orthorhombic Ba₂F₅ in No. 72 by r²SCAN+rVV10 → shear modulus of elasticity 28 GPa, Young's modulus E 73 GPa
hexagonal SrPb₃O₄ in No. 190, (10-12)-oriented surface by r2SCAN meta-GGA (remark: perhaps lowered by a distortion) → surface energy σ 0.4 J/m2
orthorhombic Y₂NiRh₄B₄ in No. 69, (133)-oriented surface, spin polarisation off by r2SCAN meta-GGA → surface energy σ 1.9 J/m2
L12 Pt3Ga in Pm-3m, (110) surface by r2SCAN meta-GGA → surface energy σ 1.8 J/m2
monoclinic BiInO₄ in No. 13 by HSE06 hybrid DFT → atomic volume 13 A^3/atom
tetragonal La₃SnO₂ in No. 139 by r2SCAN meta-GGA → theoretical density 6.61 g cm⁻³, signed distance to the hull of all other phases (positive above) 16 meV/atom, energy of cohesion 5.86 eV atom⁻¹, Fermi-level density of states 0.35 per eV per atom
hexagonal Sc₂Fe₃Si in No. 194, (11-22)-oriented surface by r2SCAN meta-GGA → work function 3.7 eV
Ag4SnTe5 in I4/m by r²SCAN+rVV10 → atomic volume 25 A^3/atom
rhombohedral Hf₂Mo₂C₃ in No. 166 by r2SCAN meta-GGA → magnetization M 0.0 μ_B/atom
Pt3Te8 in R-3 by r2SCAN meta-GGA → theoretical density 9.25 g cm⁻³, signed distance to the hull of all other phases (positive above) 97 meV/atom, energy of cohesion 3.45 eV atom⁻¹, Fermi-level density of states 0.29 per eV per atom
orthorhombic Th₂Se₅ in No. 60, indium replacing thorium (InTh) by the study of a defect (r²SCAN, against HSE06's band edges) → ΔH_f of the defect at E_F = E_VBM + E_g/2 in its most favorable growth limit 1.45 eV
orthorhombic Ni₁₃Zn₃ in No. 38 by r²SCAN, from the Fermi surface → average plasma frequency ω_p 4.86 eV